Calculated properties

Q: What does DFT-HSE06 give for the magnesium cadmium zinc selenide Mg2Cd2ZnSe5 (space group Imm2)?
A: The electron band mass is 0.16 m_0.